First-principles data

cadmium arsenide (Cd$_{3}$As$_{2}$) (space group Cmcm, #63) by r²SCAN+rVV10 -> density 6.47 g/cm³, cohesive energy 2.14 eV/atom, states at Fermi level 0.003 per eV per atom [experiment: Cd3As2 (tetragonal, I41/acd): density 6.25 g/cm³]
tetragonal triuranium silicide by PBE -> density 16.02 g/cm³, energy above competing phases -117 meV/atom, cohesive energy 6.10 eV/atom, states at Fermi level 2.17 per eV per atom [experiment: density 15.6 g/cm³]
Na3FeO4 (space group I-42m) by r²SCAN+U -> density 2.68 g/cm³
TiCrBe4 (space group P-3m1) by r2SCAN -> density 3.64 g/cm³, energy above competing phases 42 meV/atom, cohesive energy 4.11 eV/atom, states at Fermi level 0.35 per eV per atom